{"compound": "MgCr4O8", "space_group": "F-43m", "system": "spins ferromagnetic", "method": "AM05", "density of states within about 0.4 eV of the Fermi level [states/eV per atom]": 0.513, "spin polarisation near the Fermi level [%]": 99.47, "largest spin moment on one atom [μB]": 2.504}
{"compound": "Ta5B2Si", "space_group": "I4/mcm, #140", "system": "at the lattice parameters of V5B2Si", "method": "WC", "density of states within about 0.4 eV of the Fermi level [states/eV per atom]": 0.347}
{"compound": "SnInAu", "space_group": "Amm2, #38", "method": "PBEsol", "density of states within about 0.4 eV of the Fermi level [states/eV per atom]": 0.375}
{"compound": "Co4V2TiZrSi4", "space_group": "Pm, #6", "system": "+2% biaxial (001) strain at constant perpendicular cell length", "method": "r2SCAN", "density of states within about 0.4 eV of the Fermi level [states/eV per atom]": 0.736, "energy relative to the unstrained cell [meV/atom]": 14.19, "mean in-plane stress, positive in tension [GPa]": 8.433}
{"compound": "SbI4", "space_group": "Imma", "method": "r2SCAN+rVV10", "remark": "doubtful", "density of states within about 0.4 eV of the Fermi level [states/eV per atom]": 0.677}
{"compound": "Mn2AsCl", "space_group": "P4mm", "system": "-1.2% biaxial strain in the (001) plane", "method": "PBE", "remark": "doubtful", "density of states within about 0.4 eV of the Fermi level [states/eV per atom]": 0.269}
{"compound": "tungsten(IV) telluride", "space_group": "Pmn21, #31", "system": "+2.25% [010]/[100] shear strain", "method": "vdW-DF-cx", "density of states within about 0.4 eV of the Fermi level [states/eV per atom]": 0.296}
{"compound": "VTa3C4", "space_group": "C2/m, #12", "system": "ordered variant in C2/m", "method": "LAK", "density of states within about 0.4 eV of the Fermi level [states/eV per atom]": 0.372}
{"compound": "NaPd2", "space_group": "P63/mmc, #194", "system": "+2.4% (0001) biaxial strain", "method": "PBE", "density of states within about 0.4 eV of the Fermi level [states/eV per atom]": 0.668, "energy relative to the unstrained cell [meV/atom]": 9.736, "mean in-plane stress, positive in tension [GPa]": 3.489}
{"compound": "ZrAl4C4", "space_group": "P-3m1, #164", "system": "+3% [11-20]/[0001] shear strain", "method": "r2SCAN+D3(BJ)", "density of states within about 0.4 eV of the Fermi level [states/eV per atom]": 0.104}
{"compound": "Ir2RuCuAl8", "space_group": "Cmmm", "method": "PBEsol", "density of states within about 0.4 eV of the Fermi level [states/eV per atom]": 0.425}
{"compound": "NbTa2TiO8", "space_group": "C2/m, #12", "method": "BLYP", "density of states within about 0.4 eV of the Fermi level [states/eV per atom]": 0.552}
{"compound": "Ag3InO2", "space_group": "Cmme, #67", "method": "LDA", "density of states within about 0.4 eV of the Fermi level [states/eV per atom]": 0.160}
{"compound": "TaNb2Co8Ni", "space_group": "Pmm2", "method": "PBEsol", "remark": "doubtful", "density of states within about 0.4 eV of the Fermi level [states/eV per atom]": 0.903, "spin polarisation near the Fermi level [%]": -32.43}
{"compound": "ReMo3S6Se2", "space_group": "P3m1, #156", "system": "+4.5% [1-100]/[11-20] shear strain", "method": "LDA", "density of states within about 0.4 eV of the Fermi level [states/eV per atom]": 0.244}
{"compound": "ZrTaNb4N6", "space_group": "P3m1", "system": "at 20 GPa", "method": "PW91", "density of states within about 0.4 eV of the Fermi level [states/eV per atom]": 0.415}